Computed values

With r²SCAN+rVV10 on r²SCAN geometries, we obtain for the recoil ejection of NH from the surface of OH/H-terminated AlN(10$\bar{1}$0) surface, with one OH atop every topmost Al and one H atop every topmost N (NH recoiling as a unit along the outward normal, bound to the surface by 3 N–Al bonds, its N initially 2.25 Å below the uppermost atom, 0.93 nm² supercell at 0 K) (remark: not checked against measurements) a frozen-atom removal energy (to take neutral NH far away with every atom frozen) of 8.10 eV.
With PBEsol ΔSCF on r²SCAN+rVV10 geometries, we obtain for a Ga atom (bonded to 3 Cl, and to O of the surface) of intact adsorbed GaCl3 on ($\bar{1}$11)-oriented monoclinic HfO$_2$ after surface hydroxylation (2.3 × 10¹⁴ terminal and 2.3 × 10¹⁴ bridging OH groups/cm²) (coverage = 0.76/nm2) (remark: its lab check passed, but had no case like this; its calibration, in a metal, may not carry over) a core-level Ga 2p3/2 binding energy (from the vacuum level of the adsorbate-free surface, calibrated to one measured line) of 1123.33 eV.
With rev-vdW-DF2, we obtain for As_Sn defect in a free-standing 1T-SnSe$_2$ monolayer (remark: such values missed their lab check) a transition level above valence band (+1/0) of -0.24 eV, a transition level below conduction band (+1/0) of 0.95 eV, a transition level relative to the vacuum level (+1/0) of -6.41 eV, a transition level above valence band (0/-1) of 0.40 eV, a transition level below conduction band (0/-1) of 0.31 eV and a transition level relative to the vacuum level (0/-1) of -5.77 eV.
Calculations on hydroxylated α-Al2O3(1-102), with 4.1 terminal OH and 4.1 bridging OH per nm², after replacing 8.2 OH per nm² by F (1.22 nm² cell) with RPBE//r²SCAN+rVV10 (remark: a rebuilt layer, which a real surface needn't reach; the starting surface has a lower form) yield a shift of the vacuum level from the unmodified surface (against the potential deep in the slab) of 1.28 eV.
Calculations on the SiH$_3$N(CH$_3$)$_2$* → N(CH$_3$)$_2$* + SiH$_3$* step on Si-terminated tetragonal-phase WSi$_2$(112) at an F pre-coverage of 14.5 nm⁻² (surface cell area 1.24 nm²) with rev-vdW-DF2 (remark: this method missed its lab check on clean surfaces' barriers; the layer has a lower arrangement that the search missed; the barrier may be too high, as the path starts above the reactants' lowest state; the surface itself rearranges; the layer rearranges into a higher form than its reference, and a lower one may exist; may include a further rebuilding of the surface) yield an energy of the transition state relative to the gas-phase reactant of 1.94 eV and an energy of the transition state less that on the clean surface, both relative to the gas of 2.65 eV.
With LAK on r²SCAN geometries, we obtain for an O atom (bonded to 2 In and 1 Ga; 3.35 Å from the defect) at an O vacancy (charge 0; the missing O was bonded to 1 In and 3 Zn; nearest metals Zn at 1.5 Å, In at 1.9 Å, Zn at 2.3 Å, Zn at 2.5 Å and Zn at 3.7 Å) in non-crystalline In–Ga–Zn oxide with [In]:[Ga]:[Zn] = 2:1:2 (remark: such values missed their lab check; a learned potential made the glass) a quadrupole coupling C_Q of ¹⁷O of 3.56 MHz.
Calculations on F-43m InSb containing 2.3×10²⁰ cm⁻³ of Bi_Sb defects (1.56% of Sb sites) (neutral dopants in a periodic supercell, lattice constants fixed at the undoped r2SCAN+rVV10 values, without SOC) with TASK on r²SCAN geometries (remark: not checked against measurements) yield a band velocity relative to the undoped band's (corrected for the array's band folding, conduction band, at the level that one electron per dopant would reach) of 1, a spectral weight kept by the unfolded band (conduction band, at the level that one electron per dopant would reach) of 100 %, a share of the band on Bi (conduction band, at the level that one electron per dopant would reach) of 1.0 % and a share of the band on the replaced atom before doping (conduction band, at the level that one electron per dopant would reach) of 0.8 %.
Calculations on HCHO* → HCO* + H* on Mo(110) precovered with 4.5 N(CH$_3$)$_2$/nm² (surface cell area 1.12 nm²) with optB88-vdW//rev-vdW-DF2 (remark: not checked against measurements; the layer rearranges into a higher form than its reference, and a lower one may exist) yield a reaction energy (each species adsorbed separately) of -0.35 eV.
Calculations on a C atom (bonded to 3 H and N; C-N 1.46 Å) of intact adsorbed Sn(NMe2)4 on bare monoclinic ZrO2(-111) (coverage 0.75 per nm²) with PBEsol ΔSCF on r²SCAN+rVV10 geometries (remark: its lab check passed, but had no case like this) yield a core-level C 1s binding energy (from the vacuum level of the adsorbate-free surface, calibrated to one measured line) of 290.62 eV.
With LAK on r²SCAN geometries, we obtain for an O atom (bonded to 3 In and 1 Ga; 3.40 Å from the defect) at interstitial H (charge -1; as H on metal; nearest metals In at 1.8 Å, In at 1.9 Å, Ga at 2.8 Å, In at 3.1 Å and In at 3.4 Å) in a-InGaO (In:Ga = 3:1) (remark: such values missed their lab check; a learned potential made the glass; usually not the lowest form at this charge) a quadrupole coupling C_Q of ¹⁷O of -2.25 MHz.
With PBEsol on r²SCAN geometries, we obtain for Re on Mo's site in MoSi2 (space group I4/mmm) (remark: not checked against measurements; may not be converged with the cell's size) a solution energy (against bulk Re and bulk Mo) of 0.36 eV.
Calculations on the Al_3 cluster supported on bare rutile TiO$_2$(110) with r²SCAN+rVV10 (remark: depends on the slab's thickness; this method missed its lab check; reactions weren't searched for, so a lower one may exist) yield an energy of a form that breaks surface bonds, relative to the lowest intact form of 1.75 eV.
With rev-vdW-DF2, we obtain for the reaction Ru(EtCp)(dmpd)* → Ru(dmpd)* + (EtCp)* on Ru(10-15) precovered with 5.9 NH per nm² (1.69 nm² cell, dmpd: 2,4-dimethylpentadienyl) (remark: this method missed its lab check on clean surfaces' barriers; the layer rearranges into a higher form than its reference, and a lower one may exist; the barrier may be far too high, as the path may not begin at the reactant's lowest pose; the saddle has no imaginary mode on a rigid slab; the search may have missed a lower arrangement of the layer) an activation barrier from the adsorbed reactant of 0.41 eV.
With DD-PBE0 on HSE06 geometries, we obtain for the Ti-C pair ($\mathrm{Ti_{Si}}$–$\mathrm{C_{Si}}$) in 4H-CSi (4H polytype, charge -1, spin 1/2, on the quasi-cubic site of Si and the quasi-cubic site of Si, about C1 symmetry, nucleus: Ti with 4 C at 2.05 to 2.10 Å, part of the defect and with the most spin) (remark: transition-metal guests' couplings missed their lab check; much of the isotropic part may be the PAW potential's error; the orbital term is left out, and may be large) an isotropic ⁴⁷Ti hyperfine coupling a of 21.2 MHz.
Calculations on the band of the Hf-N stretch of NH bonded to Hf and Si (one mode per cell) at the reacting site after the step N-H* + Hf(NEtMe)4 → N-Hf(NEtMe)3* + HNEtMe on Si(100)-(2×1) surface made up of H–Si–Si–NH$_2$ dimers with all NH$_2$ groups on one side of the row (cell area 1.2 nm²) with rev-vdW-DF2 (remark: the product may have lower forms) yield a harmonic wavenumber of 453 cm-1.
With HSE06-D3(BJ)//r²SCAN+rVV10 with a ωB97M-V cluster correction, we obtain for the etch step (*O)2SiF2 + ClF3(g) → (*O)SiF3 + *OClF2 (ClF3 breaking the Si-O back bond) on α-quartz SiO$_2$(0001) with a silanol number of 9.7 OH/nm² (all geminal) (1.44 nm² surface cell) (remark: not checked against measurements) an adsorption energy before reaction (negative if bound) of -0.46 eV and a reaction energy (from the separated reactants to the product) of 0.70 eV.
Calculations on the etch step (*N)2Si(OH)2 + H2O(g) → (*N)Si(OH)3 + *NH (H2O breaking the Si-N back bond; once the site has reacted with 1 H2O; the site also has a dative bond to *NH2) on β-Si3N4(0001) with 6.0 OH and 6.0 NH per nm² (1.50 nm² cell) with RPBE//r²SCAN+rVV10 (remark: not checked against measurements; includes the relief of any strain from the step before; other bonds change too; the surface is metastable, as it has a lower form) yield a reaction energy (from the separated reactants to the product) of -1.59 eV.
With ωB97M-V//r²SCAN+rVV10, we obtain for the reaction Mg* + 2 F* + 2 H(Me2amd)(g) → Mg vacancy + Mg(Me2amd)2(g) + 2 HF(g) (Me2amd = N,N'-dimethylacetamidinate) at a top Mg atom (originally bonded to 5 F) on MgF$_2$ (110) surface (1.58 nm² surface cell) (remark: r2SCAN+rVV10 missed its lab check on which materials etch) an overall reaction energy per atom removed of 6.18 eV.
Calculations on N replacing O, with added F, close to the interface of the a-SiO$_2$/a-InGaZnO$_4$ heterostructure, model no. 2 (a-InGaZnO$_4$ side of interface 1, d = 1.5 Å) with HISS (remark: one site in one model; a metastable level in HSE06; the glass itself may hold the carrier; the defect moves or rebonds away from this site; includes a wider rearrangement of the stack; an unsure charge correction; its depth differs with its charge; the same calculation in HSE06 missed its lab check) yield a transition level above valence band of amorphous InGaZnO4 (+3/+2) of 3.16 eV.
Calculations on F-43m InSb containing 9.0×10²⁰ cm⁻³ of Be_In defects (6.25% of In sites) (neutral dopants in a periodic supercell, lattice constants fixed at the undoped r2SCAN+rVV10 values, without SOC) with r2SCAN (remark: not checked against measurements) yield a number of free holes per dopant of 1.
With r²SCAN+rVV10, we obtain for Sr,Ta-codoped polar orthorhombic Hf$_{0.5}$Zr$_{0.5}$O$_2$ (Pca2₁) with 6.25% Sr and 12.5% Ta on the cation sites (no applied stress, one SQS realization with cell contents Hf$_{13}$Zr$_{13}$Ta$_4$Sr$_2$O$_{64}$) a mean Bader charge of Ta of 3.03 e, a mean Bader charge of Hf of 2.73 e, a mean Bader charge of Zr of 2.69 e, a mean Bader charge of Sr of 1.59 e and a mean Bader charge of O of -1.34 e.
With HISS, we obtain for an O vacancy near the interface of a Hf$_{0.5}$Zr$_{0.5}$O$_2$ and SiO$_2$ bilayer on Si(001), Hf$_{0.5}$Zr$_{0.5}$O$_2$ outermost (2.2 Å into the amorphous SiO2 from interface 4, the lower (001) face of Si against SiO2, at a site bonded to 2 Si, Fermi level at the VBM of Si, against O2 molecules) (remark: one site in one model; a nearby site is lower; a lower state of another sort isn't counted; not checked against measurements) a formation energy (charge +2) of 6.22 eV.
With LAK with a full core hole on r²SCAN geometries, we obtain for an O atom (neighbours Ga at 1.88 Å (which has 4 O), In at 2.08 Å (5 O), In at 2.18 Å (5 O)) in amorphous In-Ga oxide (In:Ga = 1:1) (defect-free, quenched sample 6, 1 eV broadening, energy scale calibrated to ZnO's measured peak) (remark: such values missed their lab check; a learned potential made the glass) an onset of the O K-edge absorption (where the cross-section reaches 0.25 Mb) of 532.13 eV, a centroid of the O K-edge absorption (over 528 to 548 eV) of 538.37 eV, a peak energy of the O K-edge absorption (1st of 2 peaks) of 533.6 eV and a peak energy of the O K-edge absorption (2nd of 2 peaks) of 538.7 eV.
With RPBE//rev-vdW-DF2, we obtain for the reaction Rh(acac)(CO)2(g) + 3 HCOOH(g) → Rh(s) + 10 CO(g) + 13/2 H2(g) (acac: acetylacetonate) (remark: this method missed its lab check, putting depositions too far uphill) an electronic reaction energy of 10.37 eV, a reaction free energy with each gas at 1 bar (200 °C) of 0.21 eV, a reaction free energy with each gas at 1 bar (300 °C) of -1.52 eV and a reaction free energy with each gas at 1 bar (400 °C) of -3.25 eV.
Calculations on an isolated [0001] wire in vacuum, 0.63 nm in diameter, of Al$_3$Pd$_2$ (space group P$\bar{3}$m1, No. 164) (10 atoms per unit cell, composition Al$_6$Pd$_4$) with PBEsol + non-self-consistent spin-orbit coupling on rescaled r²SCAN geometries yield a density of states at the Fermi level (broadened, with the Fermi level inside its gap) of 0.0144 states/(eV atom).
With HSE06 (partly with r²SCAN force constants) + T-matrix and Boltzmann transport, we obtain for O-site Cl ($\mathrm{Cl_{O}}$) in alpha-Ga$_2$O$_3$ (q = +1, w/o free-carrier scattering, directional avg.) (remark: the same calculation in r2SCAN missed its lab check on dopants that give free carriers; the defect's scattering is probably a little low) a threshold defect concentration (lowering the lattice thermal conductivity at 300 K by 10%) of 1.1e+20 cm⁻³.
With r2SCAN, we obtain for the vacancy-H pair ($\mathrm{V_{Ti}}$–$\mathrm{H_{i}}$) in Si$_2$Ti (space group Cmcm, No. 63) (remark: another form may be the real one) a relaxation volume (216-site supercell) of -3.4 Å³, a distance from the defect atom to the nearest Si atom of 1.82 Å, a distance from the H defect atom to the center of the vacant site of 1.93 Å and a Bader charge of the H defect atom of -0.52 e.
Calculations on the Ta-Al pair ($\mathrm{Ta_{Hf}}$–$\mathrm{Al_{Zr}}$) in HfO$_4$Zr (space group Pc, No. 7) (polar orthorhombic phase, Hf and Zr in alternate (001) planes, charge +1, spin 1/2, about C1 symmetry, nucleus: O with 1 Ta at 2.04 Å and 2 Zr at 2.04 to 2.33 Å, 2.67 Å from the atom with the most spin) with HSE06 (remark: a lower, rearranged state exists) yield a net p spin on the atom (in its PAW sphere) of 0.044 electrons.
Calculations on a surface Ge atom (bonded to O and 2 Ge, and to F of the adsorbate; 1.5 Å below the adsorbate-free surface's top heavy atom) beside reacted NF3 (split into F2N (on Ge) and F (on Ge)) on Ge(100)-(2×1) with every dimer capped by one OH and one H, the OH groups aligned on one side of the row (coverage = 0.78/nm2) with r²SCAN on r²SCAN+rVV10 geometries (remark: other products may be lower) yield a Bader charge of Ge (ground state) of 1.25 e and a Bader charge of Ge (with the core hole, counting its charge) of 1.20 e.
With DLPNO-CCSD(T)/CBS//B3LYP-D4 plus ωB97M-V/SMD solvation, we obtain for the Si(OH)$_3$-CH$_2$F cluster (modelling a low-k film, as deposited or after a plasma) undergoing Si-C bond cleavage by OH⁻ in water (3 additional explicit H₂O, etchant at 1 mol L⁻¹, associative reaction path) (remark: this method missed its lab check; the change with temperature is unreliable) a log10 of the Eyring rate per bond in s⁻¹ (80 °C, 1 mol/L of etchant) of -2.6.
With rev-vdW-DF2, we obtain for the reaction SiF$_2$I* → SiF$_2$* + I* on Si-terminated ZrSi$_2$(021) (axes c < a < b) (remark: not checked against measurements) a reaction energy (each species adsorbed separately) of -0.88 eV.
With HSE06, we obtain for the P_Si–H complex near the Si(001)/HfO$_2$ interface (depth 8.5 Å in the Si, upper (001) face against HfO$_2$, interface 1) (remark: one site in one model; shallow levels aren't counted; the passivant doesn't stay bonded at the defect) a stable charge with the Fermi level at the VBM of Si of 2 e and a stable charge with the Fermi level at the CBM of Si of 0.00 e.